{"formula": "(010)-oriented orthorhombic Co3 Cu3 Ni1 surface", "sg": "Imm2, #44", "case": "7.0 Å film", "xc": "DFT-r2SCAN", "theoretical band gap E_g [eV]": 0.0}
{"formula": "(110)-oriented tetragonal Ta1 Ti2 Zn1 surface", "sg": "P4/mmm, #123", "case": "6.8 Å film", "xc": "DFT-r2SCAN", "theoretical band gap E_g [eV]": 0.0}
{"formula": "hexagonal As1 Mn1 Rh1", "sg": "P63mc, #186", "xc": "DFT-HSE06", "theoretical band gap E_g [eV]": 0.0}
{"formula": "orthorhombic Ba1 Hg2", "sg": "Imma, #74", "xc": "DFT-HSE06", "theoretical band gap E_g [eV]": 0.0}
{"formula": "rhombohedral O3 Sn1 Zr1", "sg": "R-3, #148", "xc": "DFT-HSE06", "theoretical band gap E_g [eV]": 2.9}
{"formula": "(10-10)-oriented hexagonal Ge1 Ti2 surface", "sg": "P-62m, #189", "case": "6.0 Å film", "xc": "DFT-HSE06", "theoretical band gap E_g [eV]": 0.0}
{"formula": "(001)-oriented orthorhombic B1 Ca2 F1 N2 surface", "sg": "Pnma, #62", "case": "14.9 Å film", "xc": "DFT-HSE06", "theoretical band gap E_g [eV]": 3.5}
{"formula": "monoclinic Pt1 Se6 Sn2", "sg": "C2/m, #12", "case": "two-dimensional crystal, 1 layer", "xc": "DFT-r2SCAN", "theoretical band gap E_g [eV]": 1.3}